DFT results

[r2SCAN meta-GGA] monoclinic Sr6ScRu2O12 (space group No. 12): site moments (Ru) = 1.31 μB
[r2SCAN+rVV10] BiCrSe3 (space group P21/m): site moments (Cr) = 3.01 μB
[r2SCAN+rVV10] monoclinic Rb3Y2CrSe6 (space group No. 12): site moments (Cr) = 3.02 μB
[r2SCAN meta-GGA] Co3Ni3Cu (space group P63/m): site moments (Co) = 2.00 μB, site moments (Ni) = 0.78 μB, site moments (Cu) = 0.09 μB
[r2SCAN meta-GGA] CoGa2 (space group P4/mmm): site moments (Co) = 0.07 μB
[r2SCAN+U] trigonal NaCaNpBr6 (space group No. 163): site moments (Np) = 3.77 μB
[r2SCAN meta-GGA] tetragonal Fe4RhPd4 (space group No. 139): site moments (Fe) = 3.32 μB, site moments (Rh) = 0.97 μB, site moments (Pd) = 0.38 μB
[r2SCAN+rVV10] orthorhombic CsNaMnS3 (space group No. 63): site moments (Mn) = 2.89 μB
[r2SCAN meta-GGA] tetragonal Sc2TaCo5B2 (space group No. 127): site moments (B) = -0.02 μB
[r2SCAN meta-GGA] rhombohedral La3EuHf4O14 (space group No. 166): site moments (Eu) = 5.98 μB
[r2SCAN+U] NiCr2Ti3(PO4)6 (space group P1): site moments (Ni) = 1.73 μB
[r2SCAN meta-GGA] tetragonal VCo2Rh (space group No. 123): site moments (V) = -1.22 μB, site moments (Co) = 1.63 μB, site moments (Rh) = 0.19 μB
[r2SCAN+rVV10] cubic Cs2NaAmBr6 (space group No. 225): site moments (Am) = 5.82 μB
[r2SCAN meta-GGA] cubic Fr2KCdF6 (space group No. 225): site moments (Cd) = 0.20 μB, site moments (F) = 0.14 μB
[r2SCAN meta-GGA] rhombohedral Li4AmSb2 (space group No. 166): site moments (Am) = 6.71 μB, site moments (Sb) = -0.05 μB
[r2SCAN+U] Ag4FeF8 (space group C2/m): site moments (Fe) = 4.06 μB